First-principles data

We ran LC-ωPBE-D3(BJ)/SMD//B3LYP-D4 with no outer waters on the aqueous conversion of [Cu(NH2OH)2(H2O)4]²⁺ (octahedral, doublet, ligand bound by 1 O on N and 1 amine N, protonated at O on N and amine N) to [Cu(NH2OH)2(H2O)3]²⁺ (square pyramidal, doublet, ligand bound by 2 amine N, protonated at O on N ×2) (balanced by liquid water; ligand, in any protonation state: hydroxylamine) (remark: not checked against measurements) and found that its standard Gibbs energy change at 25 °C is 0.8 kJ/mol.